Calculations on intermetallic Fe$_2$PdAl$_3$ (P4/mmm) with r2SCAN+SOC yield an orbital magnetic moment of iron with spins along c of 0.056 Bohr magnetons, an orbital magnetic moment of palladium with spins along c of 0.004 Bohr magnetons, an orbital moment of Fe for a-axis magnetisation of 0.042 Bohr magnetons and an orbital moment of Pd for a-axis magnetisation of 0.010 Bohr magnetons.
Calculations on SrGa2Al4 (Cmmm) with r2SCAN meta-GGA yield a volume-normalized absorption cross section of a small nanosphere in water (400–700 nm) of 8.7 μm²/μm³ and a volume-normalized absorption cross section of a small nanosphere in water (700–1350 nm) of 3.5 μm²/μm³.
Calculations on C$_{15}$H$_{16}$N$_4$O$_4$ (C222$_1$) with r2SCAN+rVV10 yield a mean Bader charge on carbon atoms of 0.28 e, a mean Bader charge on hydrogen atoms of 0.26 e, a mean Bader charge on oxygen atoms of -1.24 e and a mean Bader charge on nitrogen atoms of -0.84 e.
With r2SCAN+rVV10, we obtain for Sn5SbSe4 (I4/m) an E$_f$ of -0.33 eV per atom.
Calculations on Y$_2$TiNi$_3$Ge$_4$ (yttrium titanium nickel germanide) (P$\bar{4}$m2) with r2SCAN meta-GGA yield a minimum Ni–Ge interatomic distance of 2.36 Å, a minimum Ti–Ge interatomic distance of 2.53 Å and a minimum Y–Ni interatomic distance of 3.08 Å.
Calculations on Y$_2$MgS$_3$ (yttrium magnesium sulfide) (I4/mmm) with r2SCAN meta-GGA yield a R(450 nm) of 30 %, a R(550 nm) of 42 %, a R(633 nm) of 48 % and a R(650 nm) of 51 %.
Calculations on YbHAt (P4/nmm) with r2SCAN+rVV10 yield a hydrogen electric field gradient (V$_{zz}$) of -0.10 ×10²¹ V/m², an EFG asymmetry parameter η at the H site of 0.00, a magnitude of the H quadrupole coupling constant of 0.0069 MHz, a H NQR frequency ν$_{NQR}$ (highest line) of 0.0052 MHz, an astatine electric field gradient (V$_{zz}$) of 8.71 ×10²¹ V/m² and an EFG asymmetry parameter η at the At site of 0.00.
Calculations on intermetallic LaPdCu$_4$ (P$\bar{6}$m2) with r2SCAN meta-GGA yield a La 5d projected DOS at the Fermi level (states/eV per La atom) of 0.86, a La 4f projected DOS at the Fermi level (states/eV per La atom) of 0.054, a Pd 4d projected DOS at the Fermi level (states/eV per Pd atom) of 0.19 and a Cu 3d projected DOS at the Fermi level (states/eV per Cu atom) of 0.12.
Calculations on lacunar spinel V$_4$GaSe$_8$ (F$\bar{4}$3m) with r2SCAN meta-GGA yield a CIE L* of 70, a CIELAB a* of -3, a CIELAB b* of 3 and a C* of 4.
With r2SCAN meta-GGA, we obtain for Li2MgPt2Si2 (R-3m) a mean Bader charge on lithium atoms of 0.86 e, a mean Bader charge on magnesium atoms of 1.65 e, a mean Bader charge on platinum atoms of -2.11 e and a mean Bader charge on silicon atoms of 0.43 e.
With r2SCAN shifted to the HSE06 gap, we obtain for Al$_2$CaSiN$_4$ (Pmn2$_1$) an absorption threshold for vertical transitions at α = 1 μm⁻¹ of 5.15 eV, a theoretical absorption edge offset above E$_g$ of 0.61 eV, an absorption threshold for vertical transitions at α = 10 μm⁻¹ of 5.54 eV, an α$_{dir}$(589 nm) of 0.00 per μm and an ideal PCE at 0.5 μm absorber thickness (direct transitions only) of 0.0 %.
With r2SCAN meta-GGA, we obtain for intermetallic ScPt$_2$Zn (Pmmn) an E$_f$ of -1.03 eV per atom.
With r2SCAN meta-GGA, we obtain for NaAgCdS$_2$ (sodium silver cadmium sulfide) (P3m1) an average electron effective mass of 0.18 m0.
With r2SCAN+rVV10, we obtain for KNaTiBr6 (P312) an effective mass of conduction electrons within the a–b plane of 8.7 m0 and an electron effective mass along the c axis of 7.9 m0.
Calculations on LaNaPo$_2$ (R$\bar{3}$m) with r2SCAN shifted to the HSE06 gap+SOC yield a n$_o$(589 nm) of 4.27 and an index of refraction along c at a wavelength of 589 nm of 3.56.
With r2SCAN+U, we obtain for FeMgCa$_2$Si$_4$O$_{12}$ (C2) a max. atomic-sphere spin moment m$_s$ of 3.47 Bohr magnetons.
With r2SCAN+rVV10, we obtain for Tl$_2$AsHS$_4$ (P1) an energy separation between the two highest valence bands of 0.24 eV.
With r2SCAN meta-GGA, we obtain for Ti2VMo6 (C2/m) a ρλ along the worst axis of 12.3 ×10⁻¹⁶ Ω m² and a transport spin polarization P$_t$ of 9 %.
With r2SCAN+rVV10, we obtain for Mg$_2$SiSe$_4$ (I$\bar{4}$2m) an electron density-of-states effective mass of 0.98 m0, a N$_c$ at room temperature of 2.5e+19 cm⁻³, an energy separation to the next conduction band of 0.18 eV, a hole effective mass m$_p$* of 1.5 m0, a hole DOS mass m$_{dh}$ of 4.6 m0 and an effective DOS N$_v$ (T = 300 K) of 2.4e+20 cm⁻³.
With HSE06 hybrid DFT, we obtain for ErCuS$_2$ (erbium copper sulfide) (Pnma) (remark: 4f levels left out) a theoretical lowest direct bandgap of 2.73 eV.
With r2SCAN+rVV10, we obtain for TlOBr (Pmmn) an average volume of thallium atoms by Bader partitioning of 17.9 Å³, an average volume of bromine atoms by Bader partitioning of 36.8 Å³ and an average volume of oxygen atoms by Bader partitioning of 13.8 Å³.
With r2SCAN meta-GGA, we obtain for Cu$_2$ZrF$_8$ (copper zirconium fluoride) (I222) an electron m* (∥ b) of 25 m0.
Calculations on Ra$_3$MnSn$_2$O$_9$ (radium manganese tin oxide) (P$\bar{3}$m1) with r2SCAN+U yield a manganese electric field gradient (V$_{zz}$) of 0.26 ×10²¹ V/m², an EFG asymmetry parameter η at the Mn site of 0.04, a magnitude of the Mn quadrupole coupling constant of 2.09 MHz, a Mn NQR frequency ν$_{NQR}$ (highest line) of 0.627 MHz, a tin electric field gradient (V$_{zz}$) of -0.26 ×10²¹ V/m² and an EFG asymmetry parameter η at the Sn site of 0.05.
Calculations on Mg4NiRh3 (R-3m) with r2SCAN meta-GGA yield a minimum Mg–Rh interatomic distance of 2.62 Å and a minimum Mg–Ni interatomic distance of 2.66 Å.